DFT results

According to r2SCAN on HSE06 geometries, a gold substitutional on magnesium in magnesium monoxide (MgO) (space group No. 225) (charge 0, spin 1/2, about D4h symmetry, nucleus: Mg with 6 O at 1.93 to 2.13 Å, 4.3 Å from the atom with the most spin, mean of 2 alike) (remark: the isotropic part lacks core polarization) has a ²⁵Mg isotropic hyperfine coupling constant of 0.66 MHz and a b(²⁵Mg) = (A∥ − a)/2 of 0.01 MHz.